Simulation summary

gaseous BF, name: boron monofluoride by ωB97M-V//ωB97X-D3(BJ) => IP_vert 11.16 eV, adiabatic ionization energy 11.09 eV
gaseous RuH2(PF3)4, name: dihydridotetrakis(trifluorophosphine)ruthenium by PBE0-D3(BJ)//ωB97X-D3(BJ) (remark: not checked against measurements) => IP_vert 10.28 eV, adiabatic ionization energy 8.90 eV, adiabatic electron affinity 0.78 eV, anion VDE 3.65 eV
gaseous ZrCp2Me, name: bis(cyclopentadienyl)(methyl)zirconium by ωB97M-V//ωB97X-D3(BJ) (remark: not checked against measurements) => IP_vert 5.73 eV, adiabatic ionization energy 5.71 eV
gaseous WBr4, name: tungsten tetrabromide by r2SCAN-D4//ωB97X-D3(BJ) (remark: not checked against measurements) => IP_vert 7.80 eV, adiabatic ionization energy 7.67 eV, EA (vertical) 1.60 eV, adiabatic electron affinity 2.09 eV, anion VDE 2.57 eV
gaseous ClO, name: chlorine monoxide by r2SCAN-D4//ωB97X-D3(BJ) (remark: not checked against measurements) => IP_vert 10.79 eV, EA (vertical) 1.89 eV, anion VDE 2.16 eV
gaseous TiH2F2, name: difluorodihydridotitanium by CCSD(T)//ωB97X-D3(BJ) (remark: not checked against measurements) => IP_vert 11.96 eV, adiabatic ionization energy (AIE) including structural rearrangement of the cation 8.18 eV, EA (vertical) 1.30 eV, adiabatic electron affinity 1.74 eV, anion VDE 2.06 eV
gaseous BiH3, name: bismuth trihydride by CCSD(T)//ωB97X-D3(BJ) (remark: not checked against measurements) => IP_vert 9.78 eV, adiabatic ionization energy (AIE) including structural rearrangement of the cation 8.25 eV
gaseous Ir(MeCp)2, name: bis(methylcyclopentadienyl)iridium by r2SCAN-D4//ωB97X-D3(BJ) (remark: not checked against measurements) => IP_vert 4.41 eV, adiabatic ionization energy 3.91 eV, adiabatic electron affinity 0.45 eV, anion VDE 1.19 eV
gaseous AsCl2(NEtMe), name: dichloro(ethylmethylamino)arsine by PBE0-D3(BJ)//ωB97X-D3(BJ) (remark: not checked against measurements) => IP_vert 8.88 eV, adiabatic electron affinity 1.32 eV, anion VDE 3.07 eV
gaseous P4, name: tetraphosphorus by ωB97M-V//ωB97X-D3(BJ) => IP_vert 9.52 eV
gaseous AsCl2Br, name: bromodichloroarsine by CCSD(T)//ωB97X-D3(BJ) => IP_vert 10.49 eV
gaseous Si(NHSiMe3), name: (trimethylsilylamido)silicon by r2SCAN-D4//ωB97X-D3(BJ) (remark: not checked against measurements) => IP_vert 6.60 eV, adiabatic ionization energy 6.21 eV
gaseous W(CO)3, name: tricarbonyltungsten by CCSD(T)//ωB97X-D3(BJ) (remark: not checked against measurements) => IP_vert 8.19 eV, adiabatic ionization energy 8.09 eV, EA (vertical) 1.78 eV, adiabatic electron affinity 1.88 eV, anion VDE 1.89 eV
gaseous TiCp(OMe), name: (cyclopentadienyl)(methoxo)titanium by r2SCAN-D4//ωB97X-D3(BJ) (remark: not checked against measurements) => IP_vert 6.07 eV, adiabatic ionization energy 5.97 eV
gaseous SbH(NHMe)2, name: hydridobis(methylamido)antimony by r2SCAN-D4//ωB97X-D3(BJ) (remark: not checked against measurements) => IP_vert 7.73 eV, adiabatic ionization energy 7.45 eV
gaseous GeHEt, name: ethylhydridogermanium by B2GP-PLYP-D3(BJ)//ωB97X-D3(BJ) (remark: not checked against measurements) => IP_vert 8.54 eV, adiabatic ionization energy 8.12 eV, EA (vertical) 0.70 eV, adiabatic electron affinity 0.78 eV, anion VDE 0.82 eV
gaseous CrCl, name: chromium monochloride by B2GP-PLYP-D3(BJ)//ωB97X-D3(BJ) (remark: not checked against measurements) => IP_vert 8.32 eV, adiabatic ionization energy 8.25 eV, EA (vertical) 0.95 eV
gaseous WBr2, name: tungsten dibromide by ωB97M-V//ωB97X-D3(BJ) (remark: not checked against measurements) => IP_vert 8.17 eV, adiabatic ionization energy 7.94 eV, EA (vertical) 1.97 eV
gaseous WH, name: tungsten monohydride by ωB97M-V//ωB97X-D3(BJ) (remark: not checked against measurements; includes a large, rough spin-orbit shift) => IP_vert 7.93 eV, adiabatic ionization energy 7.92 eV, EA (vertical) 0.97 eV, adiabatic electron affinity 0.99 eV, anion VDE 1.00 eV
gaseous GaCl2(OH), name: dichloro(hydroxo)gallium by B2GP-PLYP-D3(BJ)//ωB97X-D3(BJ) (remark: not checked against measurements) => IP_vert 11.87 eV, adiabatic ionization energy 11.31 eV, EA (vertical) 0.25 eV, adiabatic electron affinity 1.47 eV, anion VDE 2.84 eV
gaseous CH3CF=CH2, name: 2-fluoropropene by B2GP-PLYP-D3(BJ)//ωB97X-D3(BJ) => IP_vert 9.86 eV, adiabatic ionization energy 9.46 eV
gaseous ZrBr4, name: zirconium tetrabromide by B2GP-PLYP-D3(BJ)//ωB97X-D3(BJ) => IP_vert 10.66 eV
gaseous Mo(iPr)Cl5, name: pentachloro(isopropyl)molybdenum by ωB97M-V//ωB97X-D3(BJ) (remark: not checked against measurements) => IP_vert 9.60 eV, adiabatic ionization energy (AIE) including structural rearrangement of the cation 6.57 eV, EA (vertical) 3.94 eV, adiabatic electron affinity 4.24 eV
gaseous Co(SiCl3)(CO), name: carbonyl(trichlorosilyl)cobalt by r2SCAN-D4//ωB97X-D3(BJ) (remark: not checked against measurements) => IP_vert 9.02 eV, adiabatic ionization energy (AIE) including structural rearrangement of the cation 7.30 eV, EA (vertical) 1.91 eV, adiabatic electron affinity 2.40 eV, anion VDE 2.61 eV
gaseous Si(OSiH3), name: (siloxo)silicon by B2GP-PLYP-D3(BJ)//ωB97X-D3(BJ) (remark: not checked against measurements) => IP_vert 6.65 eV, adiabatic ionization energy 6.18 eV, EA (vertical) 0.47 eV, adiabatic electron affinity 0.68 eV, anion VDE 0.91 eV
gaseous ZrF4(NHMe2), name: (dimethylamine)tetrafluorozirconium by ωB97M-V//ωB97X-D3(BJ) (remark: not checked against measurements) => IP_vert 11.22 eV, IP_ad (cation is a complex of weakly interacting fragments) 8.92 eV
gaseous n-C6H14, name: hexane by r2SCAN-D4//ωB97X-D3(BJ) (remark: this method's mean absolute error is over its lab check's limit) => IP_vert 10.19 eV
gaseous PH2Ph, name: phenylphosphine by B2GP-PLYP-D3(BJ)//ωB97X-D3(BJ) (remark: not checked against measurements) => IP_vert 9.29 eV, adiabatic ionization energy 8.25 eV
gaseous FeH(CO), name: carbonylhydridoiron by CCSD(T)//ωB97X-D3(BJ) (remark: not checked against measurements) => IP_vert 8.40 eV, adiabatic ionization energy 7.78 eV, EA (vertical) 0.77 eV, adiabatic electron affinity 1.07 eV, anion VDE 1.15 eV
gaseous SeO2Br2, name: dibromodioxoselenium by CCSD(T)//ωB97X-D3(BJ) (remark: not checked against measurements) => IP_vert 11.61 eV, EA (vertical) 2.35 eV, adiabatic electron affinity 3.68 eV, anion VDE 4.42 eV
gaseous GaMe2(iBu), name: isobutyldimethylgallium by PBE0-D3(BJ)//ωB97X-D3(BJ) => IP_vert 8.75 eV
gaseous GeCp(OH), name: (cyclopentadienyl)(hydroxo)germanium by PBE0-D3(BJ)//ωB97X-D3(BJ) (remark: not checked against measurements) => IP_vert 8.67 eV, adiabatic ionization energy (AIE) including structural rearrangement of the cation 8.17 eV, adiabatic EA with rearrangement of the anion 0.37 eV, vertical detachment energy of the rearranged negative ion 0.90 eV